Calculated properties

| Crystal | Space group | Theory | Hill shear modulus [GPa] | Hill-averaged Young's modulus [GPa] | Energy of mixing ΔE_mix (reference states: CsPS3 and CsAsS3, both in space group Immm) [meV per atom] | Poisson's ratio (Voigt–Reuss–Hill average) | Aggregate compressional wave velocity V_P [km/s] | v_t (polycrystal) [km/s] |
|---|---|---|---|---|---|---|---|---|
| Cs2AsPS6 | Imm2 | HSE06 | 3.40 | 8.81 | 1.094 | 0.296 | 2.056 | 1.106 |